At the LDA level, Nb₂TiWO₈ (space group Pm) shows a D(E) averaged from about 0.4 eV below to about 0.4 eV above EF of 0.472 states/eV per atom.
According to LDA, Nb_V (14-fold site) in V₅B₂Si (space group I4/mcm) (10% Nb doping) has a D(E) averaged from about 0.4 eV below to about 0.4 eV above EF of 0.519 states/eV per atom.
At the BLYP level, ordered Ta₀.₅Nb₀.₅C (space group P4/mmm) shows a D(E) averaged from about 0.4 eV below to about 0.4 eV above EF of 0.349 states/eV per atom.
At the LDA level, Ti_Ta (site 2 of 4) in VTa₂N₃ (space group P3) (25% Ti doping) shows a D(E) averaged from about 0.4 eV below to about 0.4 eV above EF of 0.185 states/eV per atom.
According to LDA, neutral v_Ru in face-centered cubic Ru (27-atom supercell) has a D(E) averaged from about 0.4 eV below to about 0.4 eV above EF of 1.024 states/eV per atom.
At the LAK level, Hf_Zr in MoZrN₂ (space group P6̄m2) (25% Hf doping) shows a D(E) averaged from about 0.4 eV below to about 0.4 eV above EF of 0.439 states/eV per atom.
At the PBE+D3(BJ) level, Bi substituting for Mo in NbMoS4 (space group P-6m2) (1 in 4) (remark: doubtful) shows a D(E) averaged from about 0.4 eV below to about 0.4 eV above EF of 0.516 states/eV per atom.
According to GGA-PBEsol, Cl_C in InV₂C (space group P6₃/mmc) (12.5% Cl-doped, at a (0001) biaxial strain of +1.5% (ordered structure's axes)) has a D(E) averaged from about 0.4 eV below to about 0.4 eV above EF of 0.701 states/eV per atom.
According to MS2, ZnCuNiTi (space group P4mm) has a D(E) averaged from about 0.4 eV below to about 0.4 eV above EF of 0.699 states/eV per atom.
According to r²SCAN+SOC, neutral Cᵢ in MoWVSi₆ (space group Fmm2) (27-atom supercell) (remark: doubtful: the average over energy may be far from the value at the Fermi level itself, and can even change the other way) has a D(E) averaged from about 0.4 eV below to about 0.4 eV above EF of 0.266 states/eV per atom.
At the LDA level, neutral Si_Co (site 2 of 2) in NiCo₃Si₈ (space group I4/mmm) (24-atom supercell) shows a D(E) averaged from about 0.4 eV below to about 0.4 eV above EF of 0.276 states/eV per atom.
According to r²SCAN+D3(BJ), neutral v_P in In₄N₂PSb (space group P1) (32-atom supercell) has a D(E) averaged from about 0.4 eV below to about 0.4 eV above EF of 0.130 states/eV per atom.
According to optB88-vdW, Al₄CuCo (space group I422) has a D(E) averaged from about 0.4 eV below to about 0.4 eV above EF of 0.497 states/eV per atom.
According to revPBE, N_C in ordered Hf₀.₅Zr₀.₅C (space group R3̄m) (1 in every 14 substituted) has a D(E) averaged from about 0.4 eV below to about 0.4 eV above EF of 0.150 states/eV per atom.
At the GGA-PBEsol level, In_Al in Al₄CuPt (space group I422) (6.25% In doping) shows a D(E) averaged from about 0.4 eV below to about 0.4 eV above EF of 0.377 states/eV per atom.
At the GGA-PBEsol level, neutral v_C (next to 5 Hf and 1 Ti) in Hf₂TiC₂N (space group I4mm) (30-atom supercell) shows a D(E) averaged from about 0.4 eV below to about 0.4 eV above EF of 0.248 states/eV per atom.
According to GGA-PBEsol, Zn_Si (next to 2 Mo, 4 Pt and 2 Si) in Pt₂MoSi₃ (space group Pmc2₁) (1 in every 12 substituted) has a D(E) averaged from about 0.4 eV below to about 0.4 eV above EF of 0.222 states/eV per atom.
At the r²SCAN level, NbPt2Si3 (space group Pmc21) shows a D(E) averaged from about 0.4 eV below to about 0.4 eV above EF of 0.292 states/eV per atom.
At the GGA-PBEsol level, Si substituting for Ga (next to 4 Li, 1 Pd and 3 Pt) in Li4PtPdGa2 (space group R3m) (1 in 8) shows a D(E) averaged from about 0.4 eV below to about 0.4 eV above EF of 0.321 states/eV per atom.
According to GGA-PBEsol, Ti_Nb (next to 3 C and 3 N) in Nb₅C₂N₃ (space group P6̄m2) (20% Ti doping) has a D(E) averaged from about 0.4 eV below to about 0.4 eV above EF of 0.484 states/eV per atom, a spin polarisation in the vicinity of the Fermi level of 5.93 %, a net spin magnetization integrated over the cell of 0.352 μB and a maximum spin magnetic moment on a single atom of 0.180 μB.
At the GGA-PBEsol level, neutral v_Sr in TiNbSr₂O₆ (space group P4/mmm) (30-atom supercell) shows a D(E) averaged from about 0.4 eV below to about 0.4 eV above EF of 0.126 states/eV per atom.
According to GGA-PBEsol, a neutral Pt vacancy (12-fold site) in Pt5InP (space group P4/mmm) (28-atom cell) has a D(E) averaged from about 0.4 eV below to about 0.4 eV above EF of 0.254 states/eV per atom.
According to PBE+D3(BJ), neutral Se_W (next to 2 S and 4 Se) in W₃NbS₄Se₄ (space group Pm) (24-atom supercell) has a D(E) averaged from about 0.4 eV below to about 0.4 eV above EF of 0.398 states/eV per atom.
At the PW91 level, SnTaS₂ (space group P6₃/mmc) shows a D(E) averaged from about 0.4 eV below to about 0.4 eV above EF of 0.314 states/eV per atom.
According to LDA, Au_Cu (site 3 of 3) in In₂Cu₃Pd₃ (space group Pmm2) (16.7% Au doping) has a D(E) averaged from about 0.4 eV below to about 0.4 eV above EF of 0.324 states/eV per atom.
At the GGA-PBE level, Hf_Ta in bcc Ta (6.25% Hf doping) shows a D(E) averaged from about 0.4 eV below to about 0.4 eV above EF of 1.352 states/eV per atom.
At the PBE+D3(BJ) level, LiCu3 (space group Fmmm) (under -0.5% of biaxial strain in the (110) plane) shows a D(E) averaged from about 0.4 eV below to about 0.4 eV above EF of 0.322 states/eV per atom.
According to r²SCAN, Nb_Al in B2 RuAl (space group Pm3̄m) (12.5% Nb doping) (remark: doubtful) has a D(E) averaged from about 0.4 eV below to about 0.4 eV above EF of 0.578 states/eV per atom.
According to r²SCAN, Li substituting for Pd (next to 3 Ni and 9 Pd) in Pd3Ni4 (space group R-3m) (16.7% Li) has a D(E) averaged from about 0.4 eV below to about 0.4 eV above EF of 0.937 states/eV per atom, a spin polarisation in the vicinity of the Fermi level of -56.04 %, a net spin magnetization integrated over the cell of 7.573 μB and a maximum spin magnetic moment on a single atom of 1.030 μB.
At the r²SCAN+rVV10 level, Cl_Te (site 3 of 4) in ordered W₀.₅Mo₀.₅Te₂ (space group P2₁/m) (1 in every 16 substituted) shows a D(E) averaged from about 0.4 eV below to about 0.4 eV above EF of 0.303 states/eV per atom.
At the r²SCAN+D3(BJ)-ATM level, La3Te2S (space group I4/mmm) shows a D(E) averaged from about 0.4 eV below to about 0.4 eV above EF of 0.545 states/eV per atom, a Voigt–Reuss–Hill shear modulus of 30.02 GPa, an E_VRH of 77.77 GPa, a c11 of 101.7 GPa, a c12 of 65.32 GPa and a c13 of 28.64 GPa.
At the GGA-PBEsol level, CuZrSiAs (space group P4/nmm) shows a D(E) averaged from about 0.4 eV below to about 0.4 eV above EF of 0.203 states/eV per atom.